* TaNb3Ru4 in Imm2: DFT (LDA) (remark: doubtful: it includes the strain energy of another functional's geometry) alloy formation enthalpy from the Cmmm parent compounds TaRu and NbRu -0.176 meV/atom